{"formula": "diamond cubic elemental silicon", "case": "substitutional Ta atom, charge 0, spin 1/2, about D2d symmetry, nucleus: Si with 4 Si at 2.35 to 2.36 Å, 3.9 Å from the atom with the most spin, mean of 8 alike", "xc": "DD-PBE0 on HSE06 geometries", "remark": "the isotropic part lacks core polarization", "isotropic ²⁹Si hyperfine coupling a [MHz]": -35.9, "axial ²⁹Si hyperfine coupling b (A∥ = a + 2b) [MHz]": -1.16}